First-principles data

DFT (PBEsol) run on monoclinic InVO4 (C2/m), Ga substituting for In (site 2 of 2), 1 in 4 finished: energy of substitution = -0.23 eV